DFT results

* GeS2 (Ibam), +2.4% biaxial strain in the (001) plane, other dimensions held: r2SCAN+D3(BJ) calculated minimum direct energy gap 2.422 eV